DFT results

formula, space group, case, experiment, functional, remark, result
CaInNY2, P4/mmm, -, -, SevenNet-0 (machine-learned potential), -, volume 23.0 Å³ per atom
CoPt3, C2/m, "(001) in-plane biaxial strain of +3.6%, no out-of-plane cell relaxation", -, PET-OMat-S (machine-learned potential), -, lowest optical phonon at the zone centre (negative if imaginary) 66.49 cm⁻¹
IrSnTe, P2_1/c, -, -, DFT-PBEsol, -, energy of formation -0.36 eV per atom
GeSc, P2_1/m, -, -, hybrid DFT (HSE06), -, volume 19.0 Å³ per atom
CaK2Te2, Ibam, -, -, PET-OMAD-S+D3(BJ) (machine-learned potential), -, shear modulus (Hill average) 4.79 GPa; Young's modulus (Hill average) 13.14 GPa; Poisson's ratio (Hill average) 0.371; longitudinal speed of sound in a polycrystal 2.707 km/s; transverse speed of sound in a polycrystal 1.225 km/s; elastic Debye temperature 121.4 K
As7Ga2In5, I-4m2, -, -, PET-OMAD-S (machine-learned potential), -, elastic constant C44 35.55 GPa; Poisson's ratio (Hill average) 0.291; Vickers hardness (empirical estimate) 3.984 GPa; longitudinal speed of sound in a polycrystal 4.030 km/s; transverse speed of sound in a polycrystal 2.187 km/s; elastic Debye temperature 243.3 K
NaLi3Be2S4, Cm, at 8 GPa, -, hybrid DFT (HSE06), -, computed band gap 5.15 eV
Pb2ZnSnTe4, P4mm, -, -, DFT-PBEsol, -, lowest optical phonon at the zone centre (negative if imaginary) -94.13 cm⁻¹
C2GeSn5, R3m, -, -, DFT-PBEsol, -, energy of formation 0.51 eV per atom
NaCl-type CaSe, -, -, -, SCAN+rVV10, -, volume 26.0 Å³ per atom
NiAs-type CrTe, P6_3/mmc, -, saturation moment per atom 1.2 μB (extrapolated to 0 K), DFT (r2SCAN), -, net moment 2.00 μB per atom
CdMg2O4Zn, P3m1, -, -, PBEsol+D3(BJ), -, mean electron mass 0.22 electron masses
F6NaOs, R-3, -, -, DFT-PBEsol, doubtful, mean electron mass 6.18 electron masses
Ca2CuPd3, R-3m, -, -, hybrid DFT (HSE06), -, lowest optical phonon at the zone centre (negative if imaginary) 61.09 cm⁻¹
Fe2OsP8Ru, C2/m, uniaxial strain ε = +1% along [001], -, GLLB-SC, -, computed smallest direct gap 0.771 eV
AgRbTe, P-6m2, -, -, DFT-PBEsol, -, volume 33.6 Å³ per atom
Cd2Hg2S5Sn, Imm2, -, -, hybrid DFT (HSE06), -, energy of formation -0.41 eV per atom
FrCs3CuBr3, Amm2, -, -, hybrid DFT (HSE06), doubtful: it includes the strain energy of another functional's geometry, energy of mixing from Fr4CuBr3 and Cs4CuBr3 in the Cmmm structure 0.113 meV/atom
NbSi4Ti3, Pm, -, -, DFT (r2SCAN), -, density 4.868 g/cm³; mean distance to the nearest neighbour 2.481 Å; lattice constant a 5.007 Å; lattice constant b 3.655 Å; lattice constant c 6.504 Å; β of the conventional cell 90.01 °
Al3As2In2Sb3, R3m, "biaxial ε∥ = -3%, (0001) plane", -, r2SCANh, -, computed band gap 1.16 eV
AsGe5Nb3, C2, -, -, DFT (r2SCAN), -, volume 16.2 Å³ per atom
CdF6Mo, R-3, -, -, DFT-PBEsol, doubtful: two programs disagree under PBEsol, volume 15.5 Å³ per atom
Ag2AuHf, I4/mmm, -, -, rSCAN, -, density of states within about 0.2 eV of the Fermi level 0.507 states/eV per atom; mean Fermi velocity 4.848 10⁵ m/s
Mg2CdZnTe4, Pmm2, +3.38% shear strain between [010] and [100], -, DFT-PBEsol, -, energy relative to the unstrained cell 0.981 meV/atom; shear stress 0.290 GPa
corundum-type Ga2O3, -, "(10-10) in-plane biaxial strain of -3.6%, no out-of-plane cell relaxation", -, DFT-PBEsol, -, "energy relative to the unstrained cell 42.56 meV/atom; mean in-plane stress, positive in tension -21.14 GPa"
AuGe2P4Si, Fmm2, -, -, SevenNet-0 (machine-learned potential), doubtful: the cell is unstable against strain in DFT, bulk modulus 58 GPa
Al4GaP5, Imm2, -, -, N12, -, hole mass (harmonic mean over directions) 0.351 m_e
Bi2O2Se, I4/mmm, under 2.5 GPa, -, DFT-PBEsol, -, change in volume -2.676 %
V3Ru, Immm, -, -, DFT (r2SCAN), -, density of states within about 0.2 eV of the Fermi level 0.617 states/eV per atom; mean Fermi velocity 4.431 10⁵ m/s
Ag2MgSe4Si, Pmn2_1, -, -, AM05, -, volume 25.4 Å³ per atom
alpha-AgAlO2, -, under 12 GPa, -, PET-OMAD-S (machine-learned potential), -, lowest optical phonon at the zone centre (negative if imaginary) 87.53 cm⁻¹
Al3Ga2InN6, Cm, "(001) in-plane biaxial strain of +3%, no out-of-plane cell relaxation", -, DFT (r2SCAN), -, lowest optical phonon at the zone centre (negative if imaginary) 144.0 cm⁻¹; mean electronic relative permittivity 5.221; long-wavelength refractive index (mean over directions) 2.285